{"compound": "BiSnCuTe3(010) slab", "space_group": "P21/m, #11", "system": "8.5 Å slab", "method": "HSE06", "remark": "doubtful: this k-mesh is coarse for a metal", "CBM depth below vacuum [eV]": 3.73}
{"compound": "Sn2Sb2STe4", "space_group": "P-3m1, #164", "system": "Se_Te (6-fold site), on 1 of 16 sublattice sites", "method": "optPBE-vdW", "substitution energy E_sub [eV]": -0.28}
{"compound": "GaAu3Mg4(110) slab", "space_group": "P4/mmm, #123", "system": "11.6 Å slab", "method": "PBEsol+D3(BJ)", "remark": "doubtful: it includes the strain energy of another functional's geometry", "γ_surf [J/m²]": 1.40}
{"compound": "Pb5Ba3(100) slab", "space_group": "Cmcm, #63", "system": "11.1 Å slab", "method": "PET-OMat-S (machine-learned potential)", "γ_surf [J/m²]": 0.37}
{"compound": "hexagonal-diamond Ge", "space_group": "P63/mmc", "system": "Cu substituting for Ge, 1 in 48", "method": "r²SCAN+rVV10+SOC", "remark": "doubtful: it includes the strain energy of another functional's geometry", "substitution energy E_sub [eV]": 1.51}
{"compound": "Sn3In3SrBa2H3", "space_group": "R3, #146", "method": "r2SCAN", "V/N [A^3/atom]": 26.2}
{"compound": "CaBa3S4", "space_group": "Cmmm, #65", "method": "PET-OMat-S (machine-learned potential)", "θD^el [K]": 272.1}
{"compound": "Pd5Ti3", "space_group": "P4/mmm, #123", "system": "Cd_Pd (next to 5 Pd and 5 Ti), dopant: Cd, 5%", "method": "r2SCAN", "a [Å]": 3.287, "unit-cell parameter c [Å]": 11.48, "average distance from the dopant site to its 10 nearest neighbors [Å]": 2.795, "per-atom volume change ΔV/V0 [%]": 0.945}
{"compound": "Ru2Si", "space_group": "Pnma, #62", "system": "Mn_Ru (site 2 of 2), on 1 of 16 sublattice sites", "method": "HSE06", "remark": "doubtful: it includes the strain energy of another functional's geometry", "substitution energy E_sub [eV]": 0.33}
{"compound": "CuSr2O2Br(11-20) slab", "space_group": "R-3m, #166", "system": "6.0 Å slab", "method": "HSE06", "γ_surf [J/m²]": 0.65}
{"compound": "Al3NiPtCoZr3", "space_group": "P3, #143", "system": "Al_Zr^{×}, 27 atoms per supercell", "method": "r2SCAN", "mean outward NN displacement Δr around the defect [Å]": -0.067, "maximum host-atom displacement [Å]": 0.203}
{"compound": "Al3NiPt2", "space_group": "P-4m2, #115", "system": "Zn_Pt, on 1 of 8 sublattice sites", "method": "PBEsol", "substitution energy E_sub [eV]": 2.11}
{"compound": "TiNbPdZn", "space_group": "P4mm", "system": "(110) surface, 4.0 Å film", "method": "HISS+SOC", "E_vac − EF [eV]": 4.05}
{"compound": "Mg2SeTe(110) slab", "space_group": "P4/mmm, #123", "system": "8.6 Å slab", "method": "SevenNet-0 (machine-learned potential)", "γ_surf [J/m²]": 0.18}
{"compound": "BaVN3", "space_group": "Cmcm", "method": "r2SCAN", "remark": "doubtful: it includes the strain energy of another functional's geometry", "formation energy per atom [eV per atom]": -1.03}
{"compound": "Pt3Fe2", "space_group": "Fdd2, #43", "system": "V_Pt^{×} (site 2 of 2), supercell of 30 atoms, under platinum-rich conditions", "method": "r²SCAN+rVV10", "remark": "doubtful: it includes the strain energy of another functional's geometry", "E_f [eV]": 1.81}
{"compound": "K6Na6Bi3Sb", "space_group": "Cm", "method": "PET-OMat-S (machine-learned potential)", "shear modulus (VRH average) [GPa]": 5.99, "VRH-averaged elastic modulus E [GPa]": 15.39, "highest zone-center phonon frequency of the computed cell [1/cm]": 161.4, "E_mix (ref. K3Na3Bi2 and K3Na3Sb2, both P3m1) [meV/atom]": 1.573, "Poisson's ratio (Voigt–Reuss–Hill average)": 0.284, "longitudinal sound speed in the polycrystalline material [km s⁻¹]": 2.558}
{"compound": "TaAs(10-10) slab", "space_group": "P63/mmc, #194", "system": "17.3 Å slab", "method": "PET-OMat-S (machine-learned potential)", "γ_surf [J/m²]": 1.29}
{"compound": "Ti4CO5(100) slab", "space_group": "C2/m, #12", "system": "12.2 Å slab", "method": "LDA+U", "remark": "doubtful: it includes the strain energy of another functional's geometry", "γ_surf [J/m²]": 0.93}
{"compound": "Cu3AsS4", "space_group": "I-42m", "system": "Br substituting for S, 1 in 16", "method": "PBEsol", "DOS within ~0.4 eV of EF [states/eV per atom]": 0.367}
{"compound": "TaZrC2(100) slab", "space_group": "P4/nmm, #129", "system": "6.4 Å slab", "method": "r²SCAN+SOC", "remark": "doubtful: it includes the strain energy of another functional's geometry", "γ_surf [J/m²]": 3.35}
{"compound": "Ni2PtFe4Mn", "space_group": "Cm, #8", "method": "HSE06", "DOS within ~0.2 eV of EF [states/eV per atom]": 0.314, "spin polarisation in the vicinity of the Fermi level [%]": -37.19, "largest single-site spin moment (m_max) [μB]": 3.986}
{"compound": "Sb4SeTe5", "space_group": "Imm2, #44", "system": "Te_Sb^{×} (site 4 of 4), 30 atoms per supercell", "method": "TASK", "remark": "doubtful: the cells may differ in a second way, such as a distortion that only some of them made, so their differences needn't come from the stated change", "DOS within ~0.4 eV of EF [states/eV per atom]": 0.447}
{"compound": "Sc5Ge3", "space_group": "P63/mcm, #193", "measured": "a = 7.94, c = 5.88 Å (hexagonal)", "method": "r2SCAN", "a [Å]": 7.936, "unit-cell parameter c [Å]": 5.902}
{"compound": "SnGe3O8", "space_group": "Cmmm, #65", "system": "P_O (site 1 of 3), on 1 of 16 sublattice sites", "method": "r2SCAN", "a [Å]": 6.349, "unit cell dimension b [Å]": 6.711, "unit-cell parameter c [Å]": 6.086, "average distance from the dopant site to its 3 nearest neighbors [Å]": 2.103, "per-atom volume change ΔV/V0 [%]": 7.728}
{"compound": "GaPdCoTi", "space_group": "F-43m, #216", "system": "Hg_Ga, on 1 of 8 sublattice sites", "method": "r2SCAN", "remark": "doubtful: the cells may be in different spin or electronic states, so their differences needn't come from the stated change", "net μ_spin per cell [μB]": 14.31}
{"compound": "HgGa2Se2", "space_group": "C2/m", "system": "(010) surface, 7.5 Å film", "method": "TM", "IP [eV]": 4.54}
{"compound": "In3Au3Ni4", "space_group": "P2/m, #10", "method": "HSE06", "V/N [A^3/atom]": 16.7}
{"compound": "AlCu2Ni3(0001) slab", "space_group": "P-3m1, #164", "system": "6.2 Å slab", "method": "r²SCAN+rVV10", "E_vac − EF [eV]": 5.08}
{"compound": "Al5Fe2Ti(100) slab", "space_group": "I4/mmm, #139", "system": "9.8 Å slab", "method": "PBEsol", "net magnetic moment μ [μB per atom]": 0.38}
{"compound": "GaIr3Sc2", "space_group": "P-3m1, #164", "system": "In_Ga, on 1 of 6 sublattice sites", "method": "r2SCAN", "a [Å]": 4.458, "unit-cell parameter c [Å]": 10.94, "average distance from the dopant site to its 8 nearest neighbors [Å]": 2.784, "per-atom volume change ΔV/V0 [%]": 1.101}
{"compound": "MnCr2", "system": "(0001) slab, ~12 Å thick ({111} of the parent cubic lattice)", "method": "MS1", "DOS within ~0.2 eV of EF [states/eV per atom]": 0.911}